r²SCAN+rVV10 with HSE06 band edges gives a film of YTaO4(11-1) [P2/c] on Ba2TiO4(001) [P21/c] a valence offset (film less substrate) of -1.36 eV and a conduction offset (film less substrate) of -1.49 eV. a dielectric-dependent hybrid + SOC predicts that SrZrO3/Sr0.5Pb0.5ZrO3 on Sr0.5Pb0.5ZrO3(001) has a hole barrier from the first layer into the second of -1.231 eV, a calculated first layer's gap of 5.921 eV and a calculated second layer's gap of 4.310 eV.